| compound | symmetry | case | theory | remark | result |
|---|---|---|---|---|---|
| VNi5 | C2/m | on the lattice of TiNi5 | DFT (PBEsol) | - | average DOS within approximately ±0.2 eV of the Fermi level 1.087 states/eV per atom |
| Sr2Pd3Sb4 | P-4m2 | on the lattice of Sr2Ni3Sb4 | WC | - | average DOS within approximately ±0.2 eV of the Fermi level 0.353 states/eV per atom |
| Zr3Pt2Si4 | C2/m | - | DFT-LDA | - | average DOS within approximately ±0.2 eV of the Fermi level 0.289 states/eV per atom |
| GeC | Imm2 | - | vdW-DF2 | - | average DOS within approximately ±0.2 eV of the Fermi level 0.244 states/eV per atom |
| YScAu2Cd2 | P4/mmm | +3% biaxial strain in the (110) plane, other dimensions held | DFT (PBEsol) | - | average DOS within approximately ±0.2 eV of the Fermi level 0.505 states/eV per atom; strain-induced change in total energy 23.04 meV atom⁻¹; mean biaxial stress (tension positive) 5.669 GPa |
| ThCuPO | P4/nmm | +1% biaxial strain in the (110) plane | r2SCAN meta-GGA | - | average DOS within approximately ±0.2 eV of the Fermi level 0.035 states/eV per atom; strain-induced change in total energy 2.206 meV atom⁻¹; mean biaxial stress (tension positive) 2.382 GPa |
| InBi | P-6m2 | - | DFT (PBEsol) | doubtful: the k-mesh, or the interpolation on it, may be too coarse | average DOS within approximately ±0.2 eV of the Fermi level 0.543 states/eV per atom |
| Cr2Co3Cu | P4/mmm | - | DFT (PBEsol) | - | average DOS within approximately ±0.2 eV of the Fermi level 1.195 states/eV per atom; spin polarization P close to the Fermi level -14.61 %; max. atomic spin moment m_s 0.310 Bohr magnetons |
| C2RuSc | P4/nmm, No. 129 | at the lattice parameters of ScFeC2 | WC | - | average DOS within approximately ±0.2 eV of the Fermi level 0.466 states/eV per atom |
| Ge5SiV2W | P1, No. 1 | - | vdW-DF2 | - | average DOS within approximately ±0.2 eV of the Fermi level 0.483 states/eV per atom |
| AlNiTi | P6_3/mmc, No. 194 | - | DFT-LDA | - | average DOS within approximately ±0.2 eV of the Fermi level 0.729 states/eV per atom |
| C2CrN2Ti3 | P3m1, No. 156 | at the lattice parameters of CrMo3C2N2 | r2SCAN meta-GGA | - | average DOS within approximately ±0.2 eV of the Fermi level 0.409 states/eV per atom |
| CoCuRh4Ru2 | C222, No. 21 | - | r2SCAN meta-GGA | - | average DOS within approximately ±0.2 eV of the Fermi level 1.054 states/eV per atom; spin polarization P close to the Fermi level -7.27 %; max. atomic spin moment m_s 1.996 Bohr magnetons |
| Co2Ta3V | Fmm2, No. 42 | - | r2SCAN+SOC | - | average DOS within approximately ±0.2 eV of the Fermi level 0.891 states/eV per atom |
| Al4Pd5Y | P4/mmm, No. 123 | +0.75% [100] uniaxial strain | HISS | doubtful | average DOS within approximately ±0.2 eV of the Fermi level 0.296 states/eV per atom |
| Ba4NiPt | C2/m, No. 12 | at the lattice parameters of Ba4PtPd | r2SCAN+rVV10 | - | average DOS within approximately ±0.2 eV of the Fermi level 0.502 states/eV per atom |